DFT results

## GaRhNiHf (F-43m, #216)
r2SCAN results
Hf 5d partial density of states at the Fermi level per eV per Hf atom: 0.30
Ni 3d partial density of states at the Fermi level per eV per Ni atom: 0.42
Rh 4d partial density of states at the Fermi level per eV per Rh atom: 0.44
Ga 4s partial density of states at the Fermi level per eV per Ga atom: 0.016
Ga 4p partial density of states at the Fermi level per eV per Ga atom: 0.21

## Ta3I7 (Cmce)
r2SCAN+rVV10 results
first-neighbor distance r(Ta–I): 2.80 Å

## ZnNiGd (P-62m, #189)
r2SCAN results
magnetic moment: 0.00 μB per atom

## Pd2LaAs2 (P4/nmm, #129)
r2SCAN results
ε2^inter(3 eV): 11
ε2^inter(5 eV): 7.9

## SnRb2IBr5 (I4mm, #107)
r2SCAN+rVV10 shifted to the HSE06 gap results
n(0): 1.93
high-frequency dielectric constant ε∞: 3.74
refractive index at a wavelength of 589 nm: 2.08
long-wavelength birefringence: 0.060
Δn(589 nm): 0.223
direct absorption onset at α = 1 μm⁻¹: 2.12 eV

## Rh2Ca2AsP (Pmc2_1, #26)
r2SCAN results
electron occupation of the 3p subshell per phosphorus atom: 3.8
occupied P 3p band center relative to the Fermi level: -3.97 eV

## Ni8N (Fm-3m, #225)
r2SCAN results
electron occupation of the 3d subshell per nickel atom: 8.8
occupied Ni 3d band center relative to the Fermi level: -2.11 eV
electron occupation of the 2p subshell per nitrogen atom: 4.2
occupied N 2p band center relative to the Fermi level: -7.56 eV

## Ga2Ru2YB (P4/mmm, #123)
r2SCAN results
compression modulus: 163 GPa

## CrRb2H5 (P4/mmm, #123)
r2SCAN results
energy above the hull (EAH): 12 meV per atom
cohesion energy: 2.32 eV per atom
mass density: 2.62 g/cm3

## FeIr2Si (P4/mmm, #123)
r2SCAN results
real part of the dielectric function at 633 nm: 4.7
imaginary part of the relative permittivity at 633 nm: 18

## TlCsSiS3 (P-1, #2)
r2SCAN+rVV10 results
hole eff. mass (9° from a): 0.81 mₑ
hole eff. mass (11° from ab-plane normal): 1.8 mₑ
mh* normal to the ac plane: 2.4 mₑ

## Nb6GdCl18 (R-3, #148)
r2SCAN+rVV10 results
volume: 25.1 A^3/atom